Ba3 Bi4 In4(0 1 1) slab (Immm) by RPBE (remark: on (011), C next to Ba, O to Ba and Bi) => activation barrier Ea for dissociating gaseous CO2 on the surface, calculated with the RPBE functional 1.417 eV, activation barrier Ea for CO2(ads) dissociation calculated with the RPBE functional 1.56 eV, RPBE transition-state energy for CO2 dissociation 1.42 eV
PtIn (C2/m), (31-3) surface by r2SCAN meta-GGA => specific surface energy 1.08 J/m2